DFT results

formula & symmetry & system & functional & theoretical E_g [eV] & experimental value \\
\hline
HfZn2 & Fd-3m & on the lattice of HfCo2 & r2SCAN & 0.0 & unstrained HfZn2 (cubic Laves, MgCu2 type, Fd-3m): band gap = 0 eV (a metal, no gap) \\